1. α-cristobalite SiO2(101) surface with 4.9 NH2 groups per nm², HfCl4 adsorbed, 1.63 nm² cell, gas at 10 Pa: transition-state theory on r2SCAN+rVV10 (remark: not checked against measurements; the slab has a lower form; the surface is metastable, as it has a lower form) log10 of the equilibrium fractional coverage by the intact molecule, ignoring reactions (250 °C) 0.0